Crystal & Symmetry & System & experimental value & Theory & Remark & Result \\
\hline
Sr2MgWO6 & I4/m & (100) surface, 8.2 Å film & - & HSE06@PBE & - & ionization energy 6.6 eV \\
orthorhombic ordered Mg0.6Cd0.4O & Immm & (010)-oriented surface, 4.4 Å thick layer & - & PET-OMat-S (machine-learned potential) & - & surface energy σ 0.6 J/m2 \\
monoclinic In6TeSSe4 & Cm & - & - & SevenNet-l3i5+D3(BJ) (machine-learned potential) & without LO-TO splitting & highest-frequency Γ mode without LO–TO splitting 267 1/cm \\
beta-WP2 & - & (010)-oriented surface, 16.8 Å thick layer & - & PBE & - & WF 4.9 eV \\
rhombohedral HgSiCSe & R3m & 2D form, N = 3 layers & - & PBE+rVV10L & - & density of states N(E) averaged over approximately E_F ± 0.2 eV 0.354 states/eV per atom \\
BCT-ZnO & - & (110)-oriented surface, 13.7 Å thick layer & ZnO (P63mc): ionisation energy 7.82 eV (photothreshold) & PBEsol & - & ionization energy 6.0 eV \\
Mg2CdO3 & P-3m1 & - & - & PBE0 & - & calculated smallest direct gap 4.311 eV \\
trigonal ordered TaSe1.5S0.5 & P3m1 & - & - & PET-OMat-S (machine-learned potential) & doubtful: it includes the strain energy of another functional's geometry & E_form -0.8 eV per atom \\
trigonal InBNP & P3m1 & - & - & r2SCAN & - & cell volume per atom 14 Å3/atom \\
trigonal ZrSSe & P3m1 & 2D form, N = 3 layers & - & r2SCAN & - & hole eff. mass (directional harmonic avg.) 0.243 mₑ \\
monoclinic NbW3S4Se4 & Pm & neutral Se-on-W antisite defect (Se_W) (next to 2 S and 4 Se), 24-atom supercell & - & LDA & - & density of states N(E) averaged over approximately E_F ± 0.4 eV 0.399 states/eV per atom \\
trigonal GaAs & P3m1 & - & - & PBE & - & unit-cell edge length a 4.066 angstrom; lattice constant c 6.698 angstrom \\
hexagonal ordered Hf0.5Zr0.5N & P-6m2 & (11-20)-oriented surface, 6.3 Å thick layer & - & PBE & - & density of states N(E) averaged over approximately E_F ± 0.2 eV 0.554 states/eV per atom \\
vacancy-ordered double perovskite Cs2PtBr6 & Fm-3m & (110) surface, 3.8 Å film & - & SevenNet-0 (machine-learned potential) & - & surface energy σ 0.1 J/m2 \\
WMoSi4 & C2/m & (100) surface, 15.6 Å film & - & PBEsol & - & ⟨d_NN⟩ 2.565 angstrom; film thickness (nucleus to nucleus) 14.18 angstrom; smallest interatomic separation 2.519 angstrom \\
monoclinic CoCu5 & P2/m & - & - & PBEsol & - & smallest interatomic separation 2.473 angstrom \\